Crystal; Space group; Functional; Result
NbV2; Fd-3m, #227; PBEsol; V/N 15 Å³/atom
MnCo; Pm-3m, #221; optB88-vdW+SOC; "density of states N(E) averaged over approximately E_F ± 0.2 eV 0.899 states/eV per atom; maximum local spin moment 2.797 μ_B; magnitude of the largest atomic orbital magnetic moment 0.041 μ_B"